- monoclinic Br6CsLi4Rb [C2/m]: PET-MAD-S 1.6 (machine-learned potential) Hill-averaged shear modulus G_H 8.84 GPa, Young's modulus (Voigt–Reuss–Hill average) 23.20 GPa, Poisson's ratio from the Hill-averaged bulk and shear moduli 0.312, v_L (polycrystal) 3.029 km s⁻¹, transverse wave speed c_T in a polycrystalline solid 1.583 km s⁻¹, Debye temperature from elastic constants 172.7 K